Calculated properties

Crystal; System; Method; Remark; Bond length d(Cl-Si) [angstrom]; Chlorine–zinc bond distance to the surface [angstrom]; H-to-acceptor distance in the hydrogen bond received from oxygen [angstrom]; Δz above the uppermost heavy atom of the adsorbate-free surface [angstrom]
am-InGaZnO4 with a surface OH concentration of 6.9 per nm²; "Cl atom (bonded to Si, and to Zn of the surface; accepting an H bond from O) of intact adsorbed SiCl4, adsorption density 0.86 nm⁻²"; r2SCAN+rVV10; "one small patch, and a learned potential made the glass; the surface is metastable, as it has a lower form; at best metastable, as a reacted form is lower"; 2.33; 2.50; 2.54; -1.5